- Ge-doped GaSb (F-43m, 6.25% of Sb sites substituted, 1.1×10²¹ cm⁻³), periodic impurity array (q = 0), undoped r2SCAN+rVV10 latt. params., w/o SOC: TASK on r2SCAN geometries (remark: not checked against measurements) dopant scattering potential for holes (rms matrix element times cell volume, between states 0.73 Å⁻¹ apart and 0.32 eV from the band edge) 42 eV Å³
- Mg-doped SiGe (F-43m, 6.25% of Ge sites substituted, 1.5×10²¹ cm⁻³), ordered alloy, periodically repeated neutral dopants, lattice constants fixed at the undoped r2SCAN values, no SOC: TASK on r2SCAN geometries (remark: not checked against measurements) dopant scattering potential for holes (rms matrix element times cell volume, between states 0.80 Å⁻¹ apart and 0.36 eV from the band edge) 230 eV Å³
- F-43m GaSb host with carbon incorporated at 3.12% of the antimony lattice positions (5.5×10²⁰ cm⁻³), periodic impurity array (q = 0), undoped r2SCAN+rVV10 latt. params., w/o SOC: r2SCAN (remark: not checked against measurements) dopant scattering potential for holes (rms matrix element times cell volume, between states 0.52 Å⁻¹ apart and 0.30 eV from the band edge) 94 eV Å³